DFT results

PET-MAD-S 1.6 (machine-learned potential) predicts that S at the C position (site 3 of 3) in rhombohedral Al2TaTi4C3 (R3m) (1 of 12 replaced) has a substitution energy of -0.04 eV.
GGA-PBEsol gives a neutral Al monovacancy in hexagonal AlZnMg6 (P-6m2) (48 atoms per supercell, pure elements as reference) a formation energy of 0.65 eV.
r²SCAN+SOC predicts that the tetragonal RhCa2(101) surface (I4/mcm) (6.9 Å thick) has a work function of 3.00 eV.
LDA predicts that the (11-20) surface of Na2SrO2 (P-3m1) (5.6 Å film) has an electron affinity of 1.84 eV.